Compound  Symmetry  Case  Theory  Result  experiment
cubic Zn₃N₂  -  nonmagnetic calculation  r2SCAN  formation enthalpy -0.03 eV atom⁻¹  Zn3N2 (cubic D5_3 type, Ia-3): formation enthalpy -22.2 kJ/mol (298 K)
La₂Sc₃Ni₅  #11  -  r2SCAN  crystal density 6.35 g/cc; signed distance to the hull of all other phases (positive above) 29 meV/atom; cohesive energy per atom 4.69 eV atom⁻¹; electronic DOS g(EF) 0.66 per eV per atom  -
Pt2ZrSe4  P-1  -  a learned potential, on a structure that the potential relaxed and DFT didn't  mean atomic volume of the structure optimised with a machine-learned potential and not with DFT 22.62 Å³ per atom; ΔEf with both energy and relaxation from an ML potential instead of DFT -0.690 eV atom⁻¹; MLP-predicted formation energy with respect to competing phases for a structure relaxed by the MLP only, without DFT 175 meV/atom  -
K₂O  #12  -  DD-RSH-CAM  theoretical Eg 1.03 eV  -
V₃Te₂  #139  -  r²SCAN+rVV10  V/N 19.8 Å³ per atom  -
BaMoS₃  #62  -  r2SCAN  crystal density 4.67 g/cc; signed distance to the hull of all other phases (positive above) 130 meV/atom; cohesive energy per atom 4.73 eV atom⁻¹; electronic DOS g(EF) 0.45 per eV per atom  -
Fe2TeSe3  Pm  -  r²SCAN+rVV10  theoretical Eg 0.48 eV  -
LaVP₂  #57  -  r²SCAN+rVV10  V/N 20.9 Å³ per atom  -
La₂FeTiAsN₃  #129  (001) surface plane  r2SCAN  IP 2.81 eV  -
BaRu₂Sb₂  #139  -  r2SCAN  crystal density 7.86 g/cc; cohesive energy per atom 4.47 eV atom⁻¹; electronic DOS g(EF) 0.321 per eV per atom  -
Mn2Sc2S5  P2/m  -  r2SCAN  highest magnetic moment on any atom 4.33 Bohr magnetons; magnetic polarization J 0.00 T; FM stabilisation energy against the most favourable competing order -50 meV per magnetic atom  -
MgS  F-43m  -  r2SCAN  crystal density 2.06 g/cc; signed distance to the hull of all other phases (positive above) 31 meV/atom; cohesive energy per atom 3.98 eV atom⁻¹  MgS (Fm-3m): density 2.68 g/cm³ (pycnometry), cohesive energy 739 kJ/mol (heats of formation)